{"formula": "an adlayer of atomic Zn on Co(0001)", "case": "0.85 nm² cell", "xc": "harmonic free energies on rev-vdW-DF2", "remark": "not checked against measurements; rough, and ignores reactions; a lower bound, as no denser layer was counted", "equilibrium coverage (200 °C, under 10 Pa of Zn) [per nm²]": 18.8, "equilibrium coverage (300 °C, under 10 Pa of Zn) [per nm²]": 18.8}
{"formula": "adsorbed layer of atomic nitrogen on MoSi2(110) (tetragonal phase, Mo/Si-terminated)", "case": "supercell area of 1.25 nm²", "xc": "harmonic free energies on RPBE//rev-vdW-DF2", "remark": "not checked against measurements; rough, and ignores reactions; a lower bound, as no denser layer was counted", "equilibrium coverage (200 °C, under 10 Pa of N2) [per nm²]": 2.4}
{"formula": "an adlayer of NH3 on Co/Si-terminated CoSi2(110)", "case": "1.21 nm² cell", "xc": "harmonic free energies on optB88-vdW//rev-vdW-DF2", "remark": "not checked against measurements; rough, and ignores reactions", "equilibrium coverage (200 °C, under 10 Pa of NH3) [per nm²]": 0.0, "equilibrium coverage (300 °C, under 10 Pa of NH3) [per nm²]": 0.0, "equilibrium coverage (400 °C, under 10 Pa of NH3) [per nm²]": 0.0}
{"formula": "an adlayer of atomic Cl on Hf/N-terminated HfN(100)", "case": "1.03 nm² cell", "xc": "harmonic free energies on RPBE//rev-vdW-DF2", "remark": "not checked against measurements; rough, and ignores reactions", "equilibrium coverage (200 °C, under 10 Pa of Cl2) [per nm²]": 8.8, "equilibrium coverage (300 °C, under 10 Pa of Cl2) [per nm²]": 8.8, "equilibrium coverage (400 °C, under 10 Pa of Cl2) [per nm²]": 8.8}
{"formula": "layer of H adatoms on the Si-terminated HfSi(210) surface (b < c < a setting)", "case": "supercell area of 1.07 nm²", "xc": "harmonic free energies on optB88-vdW//rev-vdW-DF2", "remark": "not checked against measurements; rough, and ignores reactions", "equilibrium coverage (200 °C, under 10 Pa of H2) [per nm²]": 0.0, "equilibrium coverage (300 °C, under 10 Pa of H2) [per nm²]": 0.0, "equilibrium coverage (400 °C, under 10 Pa of H2) [per nm²]": 0.0}
{"formula": "an adlayer of atomic H on Si-terminated ZrSi2(021) (axes c < a < b)", "case": "0.92 nm² cell", "xc": "harmonic free energies on rev-vdW-DF2", "remark": "not checked against measurements; rough, and ignores reactions", "equilibrium coverage (200 °C, under 10 Pa of H2) [per nm²]": 1.1, "equilibrium coverage (300 °C, under 10 Pa of H2) [per nm²]": 0.0, "equilibrium coverage (400 °C, under 10 Pa of H2) [per nm²]": 0.0}
{"formula": "layer of adsorbed NO on Si/Ti-terminated C54-phase TiSi2(131) (lattice parameters a < b < c)", "case": "supercell area of 1.11 nm²", "xc": "harmonic free energies on rev-vdW-DF2", "remark": "not checked against measurements; rough, and ignores reactions; a lower bound, as no denser layer was counted", "equilibrium coverage (200 °C, under 10 Pa of NO) [per nm²]": 10.9, "equilibrium coverage (300 °C, under 10 Pa of NO) [per nm²]": 7.2, "equilibrium coverage (400 °C, under 10 Pa of NO) [per nm²]": 7.2}
{"formula": "an adlayer of PF3 on Al/Ru-terminated RuAl(110)", "case": "1.01 nm² cell", "xc": "harmonic free energies on RPBE//rev-vdW-DF2", "remark": "not checked against measurements; rough, and ignores reactions", "equilibrium coverage (200 °C, under 10 Pa of PF3) [per nm²]": 3.0, "equilibrium coverage (300 °C, under 10 Pa of PF3) [per nm²]": 0.0, "equilibrium coverage (400 °C, under 10 Pa of PF3) [per nm²]": 0.0}
{"formula": "fluorine adatom layer on the Ti5Si3(0001) surface exposing both silicon and titanium", "case": "supercell area of 1.44 nm²", "xc": "harmonic free energies on RPBE//rev-vdW-DF2", "remark": "not checked against measurements; rough, and ignores reactions; a lower bound, as no denser layer was counted", "equilibrium coverage (200 °C, under 10 Pa of F2) [per nm²]": 18.1, "equilibrium coverage (300 °C, under 10 Pa of F2) [per nm²]": 18.1, "equilibrium coverage (400 °C, under 10 Pa of F2) [per nm²]": 18.1}
{"formula": "an adlayer of AlF on Ru(0001)", "case": "1.02 nm² cell", "xc": "harmonic free energies on RPBE//rev-vdW-DF2", "remark": "not checked against measurements; rough, and ignores reactions", "equilibrium coverage (200 °C, under 10 Pa of AlF) [per nm²]": 11.8, "equilibrium coverage (300 °C, under 10 Pa of AlF) [per nm²]": 11.8, "equilibrium coverage (400 °C, under 10 Pa of AlF) [per nm²]": 11.8}